DFT results

compound, symmetry, method, average electron effective mass [mₑ]
Ge2TeSSe2, "P2_1, No. 4", rev-vdW-DF2, 0.44
BaSrNiH4, "Cmcm, No. 63", vdW-DF3-opt2, 0.55
Fr3CuAg2Sb2, "C2/m, No. 12", r²SCAN+SOC, 0.34
Zr3Ni4As2Sb2, I-42m, DFT (PBEsol), 0.40